Simulation summary

## LaMn<sub>2</sub>Si in R3m, No. 160
r²SCAN results
zz component of the La electric-field-gradient tensor in its principal axis system: -3.68 ×10²¹ V/m²
EFG asymmetry (La): 0.00
absolute value of the nuclear quadrupole coupling constant of lanthanum: 18.3 MHz
max. NQR freq. (La): 3.93 MHz
zz component of the Si electric-field-gradient tensor in its principal axis system: 0.03 ×10²¹ V/m²

## Ca3Rh2Ga4 in C2/m
r²SCAN results
zz component of the Rh electric-field-gradient tensor in its principal axis system: 5.25 ×10²¹ V/m²
EFG asymmetry (Rh): 0.05

## YMo<sub>2</sub>Si<sub>2</sub>C in P4/mmm, No. 123
r²SCAN results
zz component of the Si electric-field-gradient tensor in its principal axis system: 0.35 ×10²¹ V/m²
EFG asymmetry (Si): 0.00
zz component of the C electric-field-gradient tensor in its principal axis system: 2.77 ×10²¹ V/m²
EFG asymmetry (C): 0.00

## CaGeSeO6 in P-31c
r²SCAN results
zz component of the Ca electric-field-gradient tensor in its principal axis system: -2.38 ×10²¹ V/m²
EFG asymmetry (Ca): 0.00
absolute value of the nuclear quadrupole coupling constant of calcium: 2.35 MHz
max. NQR freq. (Ca): 0.504 MHz
zz component of the Ge electric-field-gradient tensor in its principal axis system: 2.07 ×10²¹ V/m²
EFG asymmetry (Ge): 0.00

## MoPt<sub>9</sub>In<sub>2</sub> in P4/mmm, No. 123
r²SCAN results
zz component of the Mo electric-field-gradient tensor in its principal axis system: -0.78 ×10²¹ V/m²
EFG asymmetry (Mo): 0.00
absolute value of the nuclear quadrupole coupling constant of molybdenum: 0.413 MHz
max. NQR freq. (Mo): 0.124 MHz
zz component of the In electric-field-gradient tensor in its principal axis system: 1.26 ×10²¹ V/m²
EFG asymmetry (In): 0.00

## Mg2CoGa3 in Cmcm
r²SCAN results
zz component of the Mg electric-field-gradient tensor in its principal axis system: -0.29 ×10²¹ V/m²
EFG asymmetry (Mg): 0.19
absolute value of the nuclear quadrupole coupling constant of magnesium: 1.40 MHz
max. NQR freq. (Mg): 0.415 MHz
zz component of the Co electric-field-gradient tensor in its principal axis system: 0.75 ×10²¹ V/m²
EFG asymmetry (Co): 0.64

## FrLiCdSe<sub>2</sub> in I-4m2, No. 119
r2SCAN+rVV10 results
zz component of the Cd electric-field-gradient tensor in its principal axis system: 3.07 ×10²¹ V/m²
EFG asymmetry (Cd): 0.00
zz component of the Se electric-field-gradient tensor in its principal axis system: -13.6 ×10²¹ V/m²
EFG asymmetry (Se): 0.94

## La<sub>2</sub>PdAl<sub>4</sub>Ge<sub>2</sub> in I4/mmm, No. 139
r²SCAN results
zz component of the La electric-field-gradient tensor in its principal axis system: 5.17 ×10²¹ V/m²
EFG asymmetry (La): 0.00
absolute value of the nuclear quadrupole coupling constant of lanthanum: 25.7 MHz
max. NQR freq. (La): 5.52 MHz
zz component of the Pd electric-field-gradient tensor in its principal axis system: 1.07 ×10²¹ V/m²
EFG asymmetry (Pd): 0.00